DFT results

wurtzite GaN with Mg on 8.33% of the cation sites and Zr on 8.33% of the cation sites, stress-free, one quasi-random Ga40Mg4Zr4N48 cell, single domain; DFT (r2SCAN) (remark: not checked against measurements); 33 component of the piezoelectric stress tensor e: 1.18 C m⁻²; 31 component of the piezoelectric stress tensor e: -0.47 C m⁻²; 15 component of the piezoelectric stress tensor e: -0.28 C m⁻²; effective thin-film piezoelectric coefficient e31,f: -0.85 C m⁻²
wurtzite-type GaN with beryllium substituted on 16.7% and silicon on 16.7% of the cation sites, 0 GPa, Ga32Be8Si8N48 quasirandom supercell, single configuration, one polar domain; hybrid DFT (HSE06) (remark: not checked against measurements); 33 component of the piezoelectric stress tensor e: 0.62 C m⁻²; 31 component of the piezoelectric stress tensor e: -0.23 C m⁻²; 15 component of the piezoelectric stress tensor e: -0.16 C m⁻²; effective thin-film piezoelectric coefficient e31,f: -0.37 C m⁻²
polar Pca2₁ phase of HfO2 with 6.25 cat.% Sn, ε_biax = +2%, (001) film, one Hf30Sn2O64 SQS, monodomain, axes: 1 long, 3 along P (P = 0 in fluorite); DFT (r2SCAN) (remark: not checked against measurements); 33 component of the piezoelectric stress tensor e: -2.37 C m⁻²; 31 component of the piezoelectric stress tensor e: -4.19 C m⁻²; 32 component of the piezoelectric stress tensor e: -2.16 C m⁻²; 15 component of the piezoelectric stress tensor e: -0.78 C m⁻²; 24 component of the piezoelectric stress tensor e: 0.32 C m⁻²
Pca2₁ ZrO2 with 12.5% Ga on cation sites, compensated by vacancies on 3.12% of O sites, ε_biax = +2%, (111) film, one Zr28Ga4O62 SQS, monodomain, axes: 1 long, 3 along P (P = 0 in fluorite); DFT (PBEsol) (remark: not checked against measurements; the polar phase is strongly distorted); 33 component of the piezoelectric stress tensor e: -0.87 C m⁻²; 31 component of the piezoelectric stress tensor e: -0.94 C m⁻²; 32 component of the piezoelectric stress tensor e: -0.96 C m⁻²; 15 component of the piezoelectric stress tensor e: -0.11 C m⁻²; 24 component of the piezoelectric stress tensor e: 0.91 C m⁻²
Pca2₁ Hf0.5Zr0.5O2 with an uncompensated oxygen-vacancy concentration of 1.56% of the O sublattice, ε_biax = +2%, (001) film, one Hf16Zr16O63 SQS, monodomain, axes: 1 long, 3 along P (P = 0 in fluorite); DFT (PBEsol) (remark: not checked against measurements); 33 component of the piezoelectric stress tensor e: -2.23 C m⁻²; 31 component of the piezoelectric stress tensor e: -2.63 C m⁻²; 32 component of the piezoelectric stress tensor e: -1.87 C m⁻²; 15 component of the piezoelectric stress tensor e: -0.52 C m⁻²; 24 component of the piezoelectric stress tensor e: 0.55 C m⁻²
wurtzite-structure GaN with 41.7% of its cation sites occupied by La, 0 GPa, Ga28La20N48 quasirandom supercell, single configuration, one polar domain; r2SCAN+rVV10 (remark: not checked against measurements); 33 component of the piezoelectric stress tensor e: 1.25 C m⁻²; 31 component of the piezoelectric stress tensor e: -0.77 C m⁻²; 15 component of the piezoelectric stress tensor e: -0.78 C m⁻²; effective thin-film piezoelectric coefficient e31,f: -1.42 C m⁻²
Pca2₁ HfO2 with 3.12% Ba on cation sites, compensated by vacancies on 1.56% of O sites, ε_biax = -3%, (111) film, one Hf31BaO63 SQS, monodomain, axes: 1 long, 3 along P (P = 0 in fluorite); DFT (LDA) (remark: not checked against measurements); 33 component of the piezoelectric stress tensor e: -2.58 C m⁻²; 31 component of the piezoelectric stress tensor e: -1.07 C m⁻²; 32 component of the piezoelectric stress tensor e: -1.93 C m⁻²; 15 component of the piezoelectric stress tensor e: -0.07 C m⁻²; 24 component of the piezoelectric stress tensor e: 0.70 C m⁻²
wurtzite-type AlN with magnesium substituted on 25% and hafnium on 25% of the cation sites, 0 GPa, Al24Mg12Hf12N48 quasirandom supercell, single configuration, one polar domain; hybrid DFT (HSE06) (remark: not checked against measurements); 33 component of the piezoelectric stress tensor e: 3.31 C m⁻²; 31 component of the piezoelectric stress tensor e: -0.72 C m⁻²; 15 component of the piezoelectric stress tensor e: -0.23 C m⁻²; effective thin-film piezoelectric coefficient e31,f: -3.46 C m⁻²
Sc/Cl co-substituted polar orthorhombic ZrO2, Sc at 3.12% of the cation sublattice and Cl at 1.56% of the anion sublattice, σ = 0, Zr31ScO63Cl SQS (one configuration), monodomain, direction 1 = longest axis, direction 3 = +P defined from the fluorite structure; r2SCAN+rVV10 (remark: not checked against measurements); 33 component of the piezoelectric stress tensor e: -1.73 C m⁻²; 31 component of the piezoelectric stress tensor e: -1.78 C m⁻²; 32 component of the piezoelectric stress tensor e: -1.98 C m⁻²; 15 component of the piezoelectric stress tensor e: -0.30 C m⁻²; 24 component of the piezoelectric stress tensor e: 0.70 C m⁻²
Pca2₁ HfO2 with 6.25% Er on cation sites, compensated by vacancies on 1.56% of O sites, ε_biax = +2%, (001) film, one Hf30Er2O63 SQS, monodomain, axes: 1 long, 3 along P (P = 0 in fluorite); DFT (PBEsol) (remark: not checked against measurements); 33 component of the piezoelectric stress tensor e: -1.88 C m⁻²; 31 component of the piezoelectric stress tensor e: -2.65 C m⁻²; 32 component of the piezoelectric stress tensor e: -1.67 C m⁻²; 15 component of the piezoelectric stress tensor e: -0.53 C m⁻²; 24 component of the piezoelectric stress tensor e: 0.44 C m⁻²
wurtzite-type Al0.75Sc0.25N with magnesium substituted on 4.17% and zirconium on 4.17% of the cation sites, 0 GPa, Al32Sc12Zr2Mg2N48 quasirandom supercell, single configuration, one polar domain; hybrid DFT (HSE06) (remark: not checked against measurements); 33 component of the piezoelectric stress tensor e: 2.43 C m⁻²; 31 component of the piezoelectric stress tensor e: -0.71 C m⁻²; 15 component of the piezoelectric stress tensor e: -0.28 C m⁻²; effective thin-film piezoelectric coefficient e31,f: -2.14 C m⁻²
wurtzite AlN in which Zn replaces 12.5% of the cations and 4.17% of the N sites are left vacant for charge compensation, 0 GPa, Al42Zn6N46 quasirandom supercell, single configuration, one polar domain; DFT (r2SCAN) (remark: not checked against measurements); 33 component of the piezoelectric stress tensor e: 1.40 C m⁻²; 31 component of the piezoelectric stress tensor e: -0.53 C m⁻²; 15 component of the piezoelectric stress tensor e: -0.31 C m⁻²; effective thin-film piezoelectric coefficient e31,f: -0.95 C m⁻²
wurtzite-type Al0.67Sc0.33N with calcium substituted on 2.08% and silicon on 2.08% of the cation sites, 0 GPa, Al30Sc16SiCaN48 quasirandom supercell, single configuration, one polar domain; DFT (r2SCAN) (remark: not checked against measurements); 33 component of the piezoelectric stress tensor e: 2.43 C m⁻²; 31 component of the piezoelectric stress tensor e: -0.66 C m⁻²; 15 component of the piezoelectric stress tensor e: -0.25 C m⁻²; effective thin-film piezoelectric coefficient e31,f: -2.16 C m⁻²
polar orthorhombic (Pca21) Hf0.75Zr0.25O2 with Al on 12.5% of the cation sites and compensating vacancies on 3.12% of the O sites, stress-free, one quasi-random Hf21Zr7Al4O62 cell, single domain, axis 1 the long one and 3 along the polarization as counted from fluorite; r2SCAN+rVV10 (remark: not checked against measurements); 33 component of the piezoelectric stress tensor e: -2.38 C m⁻²; 31 component of the piezoelectric stress tensor e: -2.01 C m⁻²; 32 component of the piezoelectric stress tensor e: -1.47 C m⁻²; 15 component of the piezoelectric stress tensor e: -0.17 C m⁻²; 24 component of the piezoelectric stress tensor e: 0.58 C m⁻²
wurtzite-structure AlN with 4.17% of its cation sites occupied by Gd, 0 GPa, Al46Gd2N48 quasirandom supercell, single configuration, one polar domain; r2SCAN+rVV10 (remark: not checked against measurements); 33 component of the piezoelectric stress tensor e: 1.54 C m⁻²; 31 component of the piezoelectric stress tensor e: -0.60 C m⁻²; 15 component of the piezoelectric stress tensor e: -0.35 C m⁻²; effective thin-film piezoelectric coefficient e31,f: -1.08 C m⁻²
Be,O-codoped wurtzite Al0.67Sc0.33N with 2.08% of the cation sites occupied by Be and 2.08% of the anion sites by O, 0 GPa, Al31Sc16BeN47O quasirandom supercell, single configuration, one polar domain; DFT (PBEsol) (remark: not checked against measurements); 33 component of the piezoelectric stress tensor e: 2.76 C m⁻²; 31 component of the piezoelectric stress tensor e: -0.71 C m⁻²; 15 component of the piezoelectric stress tensor e: -0.23 C m⁻²; effective thin-film piezoelectric coefficient e31,f: -2.65 C m⁻²
Pca2₁ HfO2 with 6.25% In on cation sites, compensated by vacancies on 1.56% of O sites, ε_biax = 0%, (001) film, one Hf30In2O63 SQS, monodomain, axes: 1 long, 3 along P (P = 0 in fluorite); DFT (r2SCAN) (remark: not checked against measurements); 33 component of the piezoelectric stress tensor e: -1.09 C m⁻²; 31 component of the piezoelectric stress tensor e: -1.62 C m⁻²; 32 component of the piezoelectric stress tensor e: -1.23 C m⁻²; 15 component of the piezoelectric stress tensor e: -0.20 C m⁻²; 24 component of the piezoelectric stress tensor e: 0.59 C m⁻²
wz-ZnO, film orientation (0001), biaxial strain +3%, domain state: single; DFT (PBEsol) (remark: not checked against measurements); 33 component of the piezoelectric stress tensor e: 1.71 C m⁻²; 31 component of the piezoelectric stress tensor e: -0.37 C m⁻²; 15 component of the piezoelectric stress tensor e: -0.39 C m⁻²; effective thin-film piezoelectric coefficient e31,f: -1.42 C m⁻²
wurtzite-type AlN with magnesium substituted on 8.33% and silicon on 8.33% of the cation sites, (0001) layer biaxially strained by +1%, one quasi-random Al40Mg4Si4N48 structure, one polar domain; DFT (r2SCAN) (remark: not checked against measurements); 33 component of the piezoelectric stress tensor e: 1.63 C m⁻²; 31 component of the piezoelectric stress tensor e: -0.51 C m⁻²; 15 component of the piezoelectric stress tensor e: -0.23 C m⁻²; effective thin-film piezoelectric coefficient e31,f: -1.01 C m⁻²
wurtzite AlN with Zn on 12.5% of the cation sites and Sn on 12.5% of the cation sites, stress-free, one quasi-random Al36Zn6Sn6N48 cell, single domain; hybrid DFT (HSE06) (remark: not checked against measurements); 33 component of the piezoelectric stress tensor e: 1.44 C m⁻²; 31 component of the piezoelectric stress tensor e: -0.61 C m⁻²; 15 component of the piezoelectric stress tensor e: -0.36 C m⁻²; effective thin-film piezoelectric coefficient e31,f: -1.05 C m⁻²
wurtzite-structure ZnO with 41.7% of its cation sites occupied by Mg, 0 GPa, Zn28Mg20O48 quasirandom supercell, single configuration, one polar domain; hybrid DFT (HSE06) (remark: not checked against measurements); 33 component of the piezoelectric stress tensor e: 1.36 C m⁻²; 31 component of the piezoelectric stress tensor e: -0.59 C m⁻²; 15 component of the piezoelectric stress tensor e: -0.42 C m⁻²; effective thin-film piezoelectric coefficient e31,f: -1.30 C m⁻²
La- and Nb-codoped o-HfO2 (Pca2₁), La at 6.25% and Nb at 6.25% of the cation sublattice, ε_biax = 0%, (001) film, one Hf28La2Nb2O64 SQS, monodomain, axes: 1 long, 3 along P (P = 0 in fluorite); r2SCAN+rVV10 (remark: not checked against measurements); 33 component of the piezoelectric stress tensor e: -1.60 C m⁻²; 31 component of the piezoelectric stress tensor e: -1.94 C m⁻²; 32 component of the piezoelectric stress tensor e: -1.51 C m⁻²; 15 component of the piezoelectric stress tensor e: -0.28 C m⁻²; 24 component of the piezoelectric stress tensor e: 0.70 C m⁻²
polar orthorhombic (Pca21) ZrO2 with Ba on 3.12% of the cation sites and compensating vacancies on 1.56% of the O sites, (111) film at +2% biaxial strain, one quasi-random Zr31BaO63 cell, single domain, axis 1 the long one and 3 along the polarization as counted from fluorite; DFT (LDA) (remark: not checked against measurements); 33 component of the piezoelectric stress tensor e: -1.51 C m⁻²; 31 component of the piezoelectric stress tensor e: -1.56 C m⁻²; 32 component of the piezoelectric stress tensor e: -1.90 C m⁻²; 15 component of the piezoelectric stress tensor e: -0.29 C m⁻²; 24 component of the piezoelectric stress tensor e: 0.71 C m⁻²
polar orthorhombic Hf0.5Zr0.5O2 (space group Pca2₁), ε_biax = -1%, (101) film, one Hf16Zr16O64 SQS, monodomain, axes: 1 long, 3 along P (P = 0 in fluorite); DFT (r2SCAN) (remark: not checked against measurements); 33 component of the piezoelectric stress tensor e: -1.48 C m⁻²; 31 component of the piezoelectric stress tensor e: -1.73 C m⁻²; 32 component of the piezoelectric stress tensor e: -1.79 C m⁻²; 15 component of the piezoelectric stress tensor e: -0.28 C m⁻²; 24 component of the piezoelectric stress tensor e: 0.67 C m⁻²
cation-deficient wurtzite Al0.67Sc0.33N with 6.25% of cation sites vacant to compensate Ti on 18.8% of cation sites, 0 GPa, Al20Sc16Ti9N48 quasirandom supercell, single configuration, one polar domain; r2SCAN+rVV10 (remark: not checked against measurements); 33 component of the piezoelectric stress tensor e: 6.35 C m⁻²; 31 component of the piezoelectric stress tensor e: -1.14 C m⁻²; 15 component of the piezoelectric stress tensor e: -0.03 C m⁻²; effective thin-film piezoelectric coefficient e31,f: -8.53 C m⁻²
wurtzite Al0.75Sc0.25N with Ga on 8.33% of the cation sites, (0001) film at -3% biaxial strain, one quasi-random Al32Sc12Ga4N48 cell, single domain; DFT (LDA) (remark: not checked against measurements); 33 component of the piezoelectric stress tensor e: 1.41 C m⁻²; 31 component of the piezoelectric stress tensor e: -0.81 C m⁻²; 15 component of the piezoelectric stress tensor e: -0.53 C m⁻²; effective thin-film piezoelectric coefficient e31,f: -1.42 C m⁻²
Pca2₁ Hf0.5Zr0.5O2 with an uncompensated oxygen-vacancy concentration of 4.69% of the O sublattice, σ = 0, Hf16Zr16O61 SQS (one configuration), monodomain, direction 1 = longest axis, direction 3 = +P defined from the fluorite structure; r2SCAN+rVV10 (remark: not checked against measurements); 33 component of the piezoelectric stress tensor e: -2.02 C m⁻²; 31 component of the piezoelectric stress tensor e: -1.34 C m⁻²; 32 component of the piezoelectric stress tensor e: -1.55 C m⁻²; 15 component of the piezoelectric stress tensor e: -0.19 C m⁻²; 24 component of the piezoelectric stress tensor e: 0.67 C m⁻²
Pca2₁ HfO2 with 12.5% Al on cation sites, compensated by vacancies on 3.12% of O sites, ε_biax = -2%, (001) film, one Hf28Al4O62 SQS, monodomain, axes: 1 long, 3 along P (P = 0 in fluorite); DFT (LDA) (remark: not checked against measurements; a more distorted form of the stress-free polar phase is lower); 33 component of the piezoelectric stress tensor e: -1.94 C m⁻²; 31 component of the piezoelectric stress tensor e: -1.07 C m⁻²; 32 component of the piezoelectric stress tensor e: -1.73 C m⁻²; 15 component of the piezoelectric stress tensor e: -0.02 C m⁻²; 24 component of the piezoelectric stress tensor e: 0.62 C m⁻²
polar orthorhombic (Pca21) ZrO2 with Sc on 6.25% of the cation sites and Nb on 6.25% of the cation sites, stress-free, one quasi-random Zr28Sc2Nb2O64 cell, single domain, axis 1 the long one and 3 along the polarization as counted from fluorite; DFT (PBEsol) (remark: not checked against measurements); 33 component of the piezoelectric stress tensor e: -1.56 C m⁻²; 31 component of the piezoelectric stress tensor e: -1.80 C m⁻²; 32 component of the piezoelectric stress tensor e: -1.85 C m⁻²; 15 component of the piezoelectric stress tensor e: -0.30 C m⁻²; 24 component of the piezoelectric stress tensor e: 0.80 C m⁻²
Al- and Ta-codoped o-Hf0.5Zr0.5O2 (Pca2₁), Al at 12.5% and Ta at 12.5% of the cation sublattice, σ = 0, Hf12Zr12Al4Ta4O64 SQS (one configuration), monodomain, direction 1 = longest axis, direction 3 = +P defined from the fluorite structure; DFT (PBEsol) (remark: not checked against measurements; functionals disagree widely); 33 component of the piezoelectric stress tensor e: -2.22 C m⁻²
wurtzite-type GaN with zinc substituted on 16.7% and titanium on 16.7% of the cation sites, (0001) layer biaxially strained by +2%, one quasi-random Ga32Zn8Ti8N48 structure, one polar domain; DFT (PBEsol) (remark: not checked against measurements); 33 component of the piezoelectric stress tensor e: 1.41 C m⁻²; 31 component of the piezoelectric stress tensor e: -0.21 C m⁻²; 15 component of the piezoelectric stress tensor e: -0.12 C m⁻²; effective thin-film piezoelectric coefficient e31,f: -0.75 C m⁻²
wurtzite-type GaN with calcium substituted on 16.7% and titanium on 16.7% of the cation sites, (0001) layer biaxially strained by -2%, one quasi-random Ga32Ca8Ti8N48 structure, one polar domain; DFT (LDA) (remark: not checked against measurements); 33 component of the piezoelectric stress tensor e: 0.84 C m⁻²; 31 component of the piezoelectric stress tensor e: -0.63 C m⁻²; 15 component of the piezoelectric stress tensor e: -0.42 C m⁻²; effective thin-film piezoelectric coefficient e31,f: -1.01 C m⁻²